B3LYP predicts that BaSrZrTiO6 (space group Pmm2) (remark: doubtful: it includes the strain energy of another functional's geometry) has a ΔH_mix relative to BaSrTi2O6 (Pmm2) and BaSrZr2O6 (Pmm2) of 13.48 meV/atom.